r2SCAN gives cubic manganese silicide (MnSi) in Pm-3m (non-spin-polarized) a crystal density of 6.52 g/cc, an atomization energy per atom of 4.06 eV atom⁻¹ and a density of states at the Fermi level of 0.898 per eV per atom. As measured, MnSi (P213) has a density of 5.9 g/cm³ (given as specific gravity).